DFT results

When the (010) surface of Pd5Au [C2/m] (8.3 Å film) is calculated with r²SCAN+SOC (remark: doubtful), the density of states within about 0.2 eV of the Fermi level is 1.748 states/eV per atom.

We ran EAM (force field) on a WPt$_{2}$Ni(100) slab [I4/mmm] (9.5 Å slab) and found that its surface energy is 2.30 J/m².

We ran PBEsol on a neutral ruthenium-on-titanium antisite (Ru$_{Ti}$) in K$_{2}$TiRuO$_{6}$ [Fm-3m] (40-atom supercell) and found that its density of states within about 0.4 eV of the Fermi level is 0.478 states/eV per atom.

We ran HSE03+SOC on a TaNbMoP$_{3}$(010) slab [Cm] (9.8 Å slab) and found that its work function is 4.27 eV.

We ran DD-PBE0 on K$_{2}$SrSnBr$_{6}$ [R3] and found that its calculated widest gap near the Fermi level is 5.300 eV and its calculated gap between filled and empty levels is 5.300 eV.

We ran r2SCAN on a Sr$_{4}$Ag(101) slab [I4/m] (11.2 Å slab) and found that its surface energy is 0.49 J/m².

When a neutral Y interstitial in Y4AuAg3 [P4/mmm] (32-atom cell) is calculated with r2SCAN, the density of states within about 0.4 eV of the Fermi level is 0.670 states/eV per atom.

We ran r2SCAN on substitutional manganese on the magnesium site (Mn$_{Mg}$) (next to 12 Mg) in Mg$_{14}$CuBi [P-6m2] (1 in every 28 substituted) and found that its density of states within about 0.4 eV of the Fermi level is 0.399 states/eV per atom, its spin polarisation near the Fermi level is -7.83 %, its net spin moment of the cell is 3.55 μB and its largest spin moment on one atom is 4.288 μB.

When a Sc$_{3}$InGaN$_{5}$(010) slab [Imm2] (9.0 Å slab) is calculated with MS0, the electron affinity is 2.62 eV.

We ran r²SCAN+SOC on the neutral hafnium vacancy (V$_{Hf}$) (site 4 of 4) in Hf$_{4}$NbC$_{2}$N$_{3}$ [Cm] (relative to the pure elements, supercell of 30 atoms) (remark: doubtful: it includes the strain energy of another functional's geometry) and found that its defect formation energy is 3.61 eV.

We ran HSE06 on a MgNiN(110) slab [P4/mmm] (6.6 Å slab) (remark: doubtful: it includes the strain energy of another functional's geometry) and found that its surface energy is 0.80 J/m².

When a La$_{3}$Ni$_{2}$N$_{3}$P$_{2}$(100) slab [I4/mmm] (7.5 Å slab) is calculated with r²SCAN+rVV10, the surface energy is 1.71 J/m².

We ran PBEsol on a ScB$_{4}$(100) slab [P4/mbm] (10.4 Å slab) and found that its density of states within about 0.2 eV of the Fermi level is 0.214 states/eV per atom.

We ran PBEsol+SOC on the neutral thallium vacancy (V$_{Tl}$) in Na$_{2}$TlInS$_{4}$ [P2/m] (32-atom supercell) and found that its net spin moment of the cell is 2.994 μB, its largest spin moment on one atom is 0.226 μB and its largest orbital moment on one atom, in size is 0.008 μB.

When a SrLaAsS(11-20) slab [R3m] (6.5 Å slab) is calculated with r2SCAN, the calculated band gap is 0.64 eV.

When a Ti$_{2}$CSb(10-10) slab [P6$_{3}$/mmc] (11.1 Å slab) is calculated with MACE-MPA-0 (machine-learned potential), the surface energy is 1.91 J/m².